Calculated properties

Compound	Space group	Method	N(E) within ~0.4 eV of E_F [states/eV per atom]	G_VRH [GPa]	Young's modulus E in the Hill approximation [GPa]	Poisson's ratio ν_H in the Hill approximation	Longitudinal wave speed c_L in a polycrystal [km s⁻¹]	v_t (polycrystal) [km s⁻¹]
YZr5N6	C2/m	DFT-PBEsol	0.288	160.1	396.3	0.238	8.050	4.720